Simulation summary

- SnTaV₂O₈ in Cmmm: r2SCAN+U average Bader charge of Sn 2.60 e, average Bader charge of Ta 3.07 e, average Bader charge of V 2.14 e, average Bader charge of O -1.24 e
- ScHfSi₄ in Amm2: r2SCAN meta-GGA occupation n_3d per Sc atom 2.1, centroid of the occupied Sc 3d PDOS (E_F = 0) -2.21 eV, occupation n_5d per Hf atom 3.4, centroid of the occupied Hf 5d PDOS (E_F = 0) -2.95 eV, occupation n_3p per Si atom 2.8, centroid of the occupied Si 3p PDOS (E_F = 0) -3.65 eV
- LuCuIn in P-62m: r2SCAN meta-GGA mean atomic volume 19.8 A^3/atom
- BaSr₂In₂ in P4/mbm: r2SCAN meta-GGA Ba 5d partial density of states at the Fermi level per eV per Ba atom 0.36, Sr 4d partial density of states at the Fermi level per eV per Sr atom 0.39, In 5s partial density of states at the Fermi level per eV per In atom 0.033, In 5p partial density of states at the Fermi level per eV per In atom 0.73